DFT results

formula	space group	case	theory	remark	result
AlMo₃	Pm-3n	random distribution of molybdenum vacancies, concentration 4% on the molybdenum sublattice, 3.1 per 100 sites overall	GGA-PBEsol	-	typical d_NN(Al–Al) 4.20 Å; typical d_NN(Al→Mo) 2.70 Å; typical d_NN(Mo–Mo) 2.45 Å
amorphous AuAl	-	melt-quenched	GGA-PBEsol	a learned potential made the glass	Al-to-closest-Al separation (typ.) 2.87 Å; representative nearest-Au distance for Al atoms 2.56 Å; Au-to-closest-Au separation (typ.) 2.84 Å
titanium aluminide (TiAl)	P4/mmm	disorder due to antisite defects, degree of long-range order η = 0.90, 1 for perfect order, 0 for a random alloy	GGA-PBEsol	-	typical d_NN(Al–Al) 2.79 Å; typical d_NN(Al→Ti) 2.79 Å; typical d_NN(Ti–Ti) 2.79 Å